Calculated properties

Task: estimate the HSE06 result for cubic Mn2CoGa [F-43m] (+3.6% biaxial strain parallel to (001), zero out-of-plane strain).
Answer: average DOS within approximately ±0.2 eV of the Fermi level 0.520 states/eV per atom, near-EF spin polarization -56.59 % and maximum spin magnetic moment on a single atom 4.353 μ_B

Task: estimate the HSE06 result for BaIrGe [P4/nmm] (-1.5% biaxial strain in the (001) plane).
Answer: average DOS within approximately ±0.2 eV of the Fermi level 0.529 states/eV per atom, strain energy 5.598 meV per atom and average in-plane stress (tensile positive) -2.119 GPa

Task: estimate the WC result for A15 niobium-tin [Pm-3n] (remark: doubtful: the average over energy may be far from the value at the Fermi level itself, and can even change the other way).
Answer: average DOS within approximately ±0.2 eV of the Fermi level 1.529 states/eV per atom

Q: What does HISS give for WC-type niobium nitride [P-6m2]?
A: The average DOS within approximately ±0.2 eV of the Fermi level is 0.023 states/eV per atom.

Q: What does HSEsol give for tetragonal Ti2NiAu [P4mm] ((100) biaxial strain, ε = +2.4%)?
A: The average DOS within approximately ±0.2 eV of the Fermi level is 0.481 states/eV per atom, the average band velocity magnitude at EF is 4.305 10⁵ m/s, the strain energy is 10.91 meV per atom and the average in-plane stress (tensile positive) is 4.970 GPa.

Task: estimate the optB86b-vdW result for MgZr2Sn [P4/mmm].
Answer: average DOS within approximately ±0.2 eV of the Fermi level 0.810 states/eV per atom and average band velocity magnitude at EF 4.132 10⁵ m/s

Q: What does HSE06 give for CaCu4Cd [F-43m]?
A: The average DOS within approximately ±0.2 eV of the Fermi level is 0.425 states/eV per atom, the arithmetic mean of the Voigt and Reuss shear moduli is 31.04 GPa, the Young's modulus E in the Hill approximation is 81.94 GPa, the C11 is 111.9 GPa, the C12 is 57.77 GPa and the C44 is 34.02 GPa.

Q: What does optB88-vdW give for hexagonal Ir2Cu3Al3 [P-62m]?
A: The average DOS within approximately ±0.2 eV of the Fermi level is 0.281 states/eV per atom.

Task: estimate the LDA result for orthorhombic WAl2 [Cmcm].
Answer: average DOS within approximately ±0.2 eV of the Fermi level 0.270 states/eV per atom

Task: estimate the r²SCAN+rVV10 result for trigonal Sc2Zr3N4 [P-3m1] (remark: doubtful: the k-mesh, or the interpolation on it, may be too coarse).
Answer: average DOS within approximately ±0.2 eV of the Fermi level 0.347 states/eV per atom

Q: What does HSE06 give for cubic TiCr2Mn [F-43m]?
A: The average DOS within approximately ±0.2 eV of the Fermi level is 0.676 states/eV per atom and the average band velocity magnitude at EF is 4.440 10⁵ m/s.

Task: estimate the LDA (VWN) result for tetragonal TaPd6Sb [P4/mmm].
Answer: average DOS within approximately ±0.2 eV of the Fermi level 0.531 states/eV per atom

Task: estimate the LDA result for tetragonal ZrAgGa5 [P4/mmm].
Answer: average DOS within approximately ±0.2 eV of the Fermi level 0.364 states/eV per atom

Q: What does r2SCAN give for Y2NiCu [Amm2]?
A: The average DOS within approximately ±0.2 eV of the Fermi level is 0.647 states/eV per atom, the average band velocity magnitude at EF is 4.196 10⁵ m/s, the free-carrier plasma energy averaged over all directions is 3.950 eV and the orientation-averaged ρλ product is 15.45 10⁻¹⁶ Ω m².

Task: estimate the r²SCAN+rVV10 result for L12 NbRu3 [Pm-3m] (-2.4% biaxial strain in the (111) plane).
Answer: average DOS within approximately ±0.2 eV of the Fermi level 0.999 states/eV per atom, average band velocity magnitude at EF 5.258 10⁵ m/s, strain energy 33.97 meV per atom and average in-plane stress (tensile positive) -16.47 GPa

Task: estimate the HSE06 result for rutile-type iridium oxide ((110) biaxial strain, ε = -1.2%).
Answer: average DOS within approximately ±0.2 eV of the Fermi level 0.375 states/eV per atom